Computed values

1. Ru4Zn2SnGe in P4/mmm, no. 123, Mg(Sn), 1 in 4: DFT-PBEsol DOS near E_F (about ±0.4 eV) 0.965 states/eV per atom
2. Ba2MnSi3 in Fmmm, no. 69: r2SCAN+rVV10 DOS near E_F (about ±0.4 eV) 0.454 states/eV per atom, spin polarisation near the Fermi level -26.84 %, largest atomic spin magnetic moment 4.012 μB